Calculated properties

Within MACE-MPA-0 (machine-learned potential), Nb$_{4}$MnRu (Pmma) is found to have a polycrystalline shear wave velocity of 2.688 km s⁻¹ and a Debye temperature from elastic constants of 356.1 K. Within SevenNet-0 (machine-learned potential), SmMn$_{2}$Ge$_{2}$ (I4/mmm) is found to have a volume of 17.4 A^3/atom.